Q: What does DFT-r2SCAN give for Ga1 Ni6 Ta1 (P-6m2, No. 187)?
A: The theoretical band gap is 0.0 eV.